Computed values

With r²SCAN, we obtain for Rb₂Si₃O₇ (space group R-3m, No. 166) a formation enthalpy of -2.7 eV atom⁻¹.
With r²SCAN, we obtain for LiBeGe2P (space group P3m1) a total (electronic + ionic) dielectric constant of 16.
With r²SCAN, we obtain for CsLuO₂ (space group I-42d, No. 122) a calculated density of 6.25 g/cm³, a decomposition energy ΔEd (compound minus competing phases) of 19 meV per atom and a crystal binding energy relative to isolated atoms of 5.52 eV atom⁻¹. In the lab, CsLuO2 (phase not stated) shows a density of 7.8 g/cm³.
With r²SCAN, we obtain for Sr₆Si₂NH (space group R3, No. 146) a calculated density of 3.21 g/cm³, a decomposition energy ΔEd (compound minus competing phases) of 248 meV per atom, a crystal binding energy relative to isolated atoms of 3.08 eV atom⁻¹ and a N(EF) of 0.27 per eV per atom.
With r²SCAN, we obtain for ZrVO3(PO4) (space group R-3) a cell volume per atom of 15 Å^3/atom.
With r²SCAN, we obtain for Yb4MgRh6Sb6 (space group Im-3m) a calculated density of 9.86 g/cm³, a decomposition energy ΔEd (compound minus competing phases) of 26 meV per atom, a crystal binding energy relative to isolated atoms of 4.26 eV atom⁻¹ and a N(EF) of 1.11 per eV per atom.
With r2SCAN+rVV10, we obtain for GeBrF₅ (space group C2/c, No. 15) a formation enthalpy of -2.0 eV atom⁻¹.
With GGA-PBE, we obtain for Tl₂HgI₄ (space group I-4, No. 82) a net spin moment of 0.0 μ_B/atom.